amorphous SiO2 with Si-bound CH3 groups at an areal density of 4.1 nm⁻², reaction Hf(NEtMe)4 → Hf(NEtMe)3* + NEtMe* (opening one of the surface's Si-O bonds; Hf(NEtMe)4 = tetrakis(ethylmethylamido)hafnium), A = 1.45 nm² per cell / ωB97M-V//r²SCAN+rVV10 (remark: not checked against measurements; may include the release of crowding strain; one patch of a glass that a learned potential made; the slab may have a lower form) / reaction energy (from the separated reactants to the adsorbed products, with the surface annealed) -0.73 eV
bare TiN(100), reaction Ru(acac)2(CO)2 → C12H13O6Ru* + H* (by C-H scission, with the H going to the surface's N; Ru(acac)2(CO)2 = bis(acetylacetonato)dicarbonylruthenium), 1.78 nm² cell / optB88-vdW//r²SCAN+rVV10 (remark: not checked against measurements) / reaction energy (from the separated reactants to the adsorbed products, with the surface annealed) -2.55 eV
hydroxylated hexagonal La2O3(0001), with 10.0 OH per nm², reaction O-H* + HfCp(NMe2)3 → O-Hf(NMe2)3* + CpH (HfCp(NMe2)3 = (cyclopentadienyl)tris(dimethylamido)hafnium), 1.20 nm² cell / HSE06-D3(BJ)//r²SCAN+rVV10 (remark: not checked against measurements; other bonds change too; the slab has a lower form; the surface has many forms, and lower ones may exist) / reaction energy (from the separated reactants to the adsorbed products) -1.63 eV / reaction energy (from the separated reactants to the separated products) -1.12 eV / desorption energy of the gaseous product 0.51 eV
OH-terminated amorphous HfO2 (6.7 OH nm⁻²), reaction Hf(NEtMe)4 → Hf(NEtMe)3* + NEtMe* (Hf(NEtMe)4 = tetrakis(ethylmethylamido)hafnium), A = 1.19 nm² per cell / optB88-vdW//r²SCAN+rVV10 (remark: not checked against measurements; one patch of a glass that a learned potential made) / reaction energy (from the separated reactants to the adsorbed products) -0.99 eV